Simulation summary

Compound, System, Functional, Remark, "Co 2p3/2 binding energy (referenced to the Fermi level, calibrated to one measured line) [eV]"
bare Co(0001), "surface Co atom (bonded to 9 Co, and to O and Mo of the adsorbate; 0.1 Å below the adsorbate-free surface's top heavy atom) beside the adsorbed product of the step MoO2Cl* → MoO2* + Cl* (earlier: MoO2Cl2 dissociates at its bond to Cl), coverage 1.19 per nm²", RPBE ΔSCF on r2SCAN+rVV10 geometries, "its lab check passed, but had no case like this; its calibration, in a metal, may not carry over; the product may have lower forms; about the mean of a spin-split line", 778.21
clean CoSi2(111) with the surface stacking sequence Si/Co/Si, "surface Co atom (bonded to 7 Si, and to Ta of the adsorbate; 0.2 Å below the adsorbate-free surface's top heavy atom) beside reacted Ta(NMe2)5 (split into C8H24N4Ta (on Co and Si) and C2H6N (on Si)), coverage 0.91 per nm²", PBEsol ΔSCF on r2SCAN+rVV10 geometries, "its lab check passed, but had no case like this; its calibration, in a metal, may not carry over; other products may be lower", 778.55